Calculated properties

| formula | symmetry | system | functional | remark | result |
|---|---|---|---|---|---|
| perovskite SrSnO3 | Pnma, orthorhombic | Sn-site In, 25% In doping | DFT-PBEsol | doubtful: the moment doesn't fit the electron count, so bands are partly filled on this k-mesh | total magnetic moment per cell 0.803 μB; largest atomic spin magnetic moment 0.084 μB |
| O6 Rh1 Sc1 Sr3 | R-3c, rhombohedral | Rh-site Pd, 1/4 substitution | DFT (r2SCAN) | - | total magnetic moment per cell 1 μB; largest atomic spin magnetic moment 0.598 μB |
| As1 Bi1 K4 Na2 | P-6m2, hexagonal | Bi-site Sn, 1/4 substitution | r2SCAN+D3(BJ) | doubtful: the moment doesn't fit the electron count, so bands are partly filled on this k-mesh | total magnetic moment per cell 1.141 μB; largest atomic spin magnetic moment 0.429 μB |
| pyrite-type ZnO2 | - | Zn-site Re, 1/8 substitution | DFT-PBEsol | - | total magnetic moment per cell 7 μB; largest atomic spin magnetic moment 0.654 μB |
| Rb2N3I | P4/mbm | Te substituting for I, 1 in 8 | DFT (LDA) | - | total magnetic moment per cell 0.999 μB |
| HP2-SiS2 | P21/c, monoclinic | S-site C (site 3 of 6), 1/24 substitution | r2SCAN+D3(BJ) | - | total magnetic moment per cell 2 μB; largest atomic spin magnetic moment 1.021 μB |
| Cu3Au-type Mn3Ge | - | Mn-site Sn, 1/24 substitution | DFT-PBEsol | doubtful | total magnetic moment per cell 42.94 μB |
| Rb3AuI2 | I4/mmm | neutral Rb vacancy (next to 4 Au and 2 I), 30-atom cell | PBEsol+D3(BJ) | - | total magnetic moment per cell 1 μB; largest atomic spin magnetic moment 0.199 μB |